amorphous InGaZnO₄ cooled from the melt at 270 K/ps, O atom (neighbours Ga at 1.91 Å (which has 4 O), Zn at 1.94 Å (3 O), Zn at 2.02 Å (3 O), Zn at 2.21 Å (6 O); 3.03 Å from the defect) at an O vacancy (charge 0; the missing O was bonded to 1 In, 1 Ga and 2 Zn; nearest metals Ga at 1.5 Å, In at 1.9 Å, Zn at 2.2 Å, Zn at 2.5 Å and In at 3.5 Å) / HSE06 ΔSCF on r2SCAN geometries (remark: not checked against measurements; a learned potential made the glass) / O 1s binding energy relative to the average for oxygen in the defect-free film 0.53 eV